intermetallic LaAu (space group Cmcm), Li dopant on an Au site (LiAu), (001)-oriented, in-plane biaxial strain of -0.5%, 1 of 12 sites doped | r²SCAN | energy of substitution 2.02 eV
Ge2SbAlTe5 (space group P3m1), Zn dopant on an Al site (ZnAl), substitution level 1/4 | rev-vdW-DF2 (remark: doubtful: it includes the strain energy of another functional's geometry) | energy of substitution 0.54 eV